According to r²SCAN, CdNaSbS3 (space group No. 15) has a net magnetic moment μ of 0.0 μ_B/atom. At the r²SCAN level, Ca3N2 (space group No. 12) shows a ΔE_f of -0.9 eV per atom. In experiments on Ca3N2 (Ia-3), the formation enthalpy is -431 kJ/mol, or -0.893 eV/atom (298 K). At the r²SCAN level, MnMgTe2 (space group No. 129) shows a cell volume per atom of 29 A^3/atom. At the r²SCAN level, Ni2K8Se2Cl7 (space group No. 139) (remark: the magnetic order is undecided) shows a highest magnetic moment on any atom of 0.92 Bohr magnetons, a net magnetization of 0.05 T, a magnitude of the spin polarisation of the Fermi-level density of states of 54 % and an E(lowest non-FM order) − E(FM) of 0.0 meV per magnetic atom.